First-principles data

## Mo/o-Hf₀.₅Zr₀.₅O₂/Mo stack in short circuit ((001)-oriented Pca2_1 film, (110)-oriented metal), 8 cation planes thick, ordered alloy, bcc Mo strained to fit the film, abrupt single-domain model, polarization counted from cubic fluorite, with Nb in place of all the outermost cations and 1/2 O added for each outermost cation at its top interface, polarized toward the top interface, at the interface that the polarization points away from
r²SCAN+rVV10 results
remark: not checked against measurements
number of contacts per unit area between film O and electrode Mo atoms: 18.9 per nm²
smallest interatomic separation between film-side O and electrode-side Mo: 2.07 angstrom
average length of interfacial contacts between O atoms of the film and Mo atoms of the electrode: 2.19 angstrom
number of contacts per unit area between film Zr and electrode Mo atoms: 13.9 per nm²
smallest interatomic separation between film-side Zr and electrode-side Mo: 2.94 angstrom
average length of interfacial contacts between Zr atoms of the film and Mo atoms of the electrode: 3.41 angstrom